{"compound": "InGaZnO₄ in the amorphous phase", "system": "Ga atom (bonded to 4 O; 3.51 Å from the defect) at an O vacancy (charge 0; the missing O was bonded to 1 In, 1 Ga and 2 Zn; nearest metals Ga at 1.5 Å, Zn at 1.7 Å, In at 2.3 Å, Zn at 2.6 Å and Zn at 3.3 Å)", "method": "HSE06 on r2SCAN geometries", "remark": "such values missed their lab check; a learned potential made the glass", "quadrupole coupling C_Q of ⁷¹Ga [MHz]": -12.9}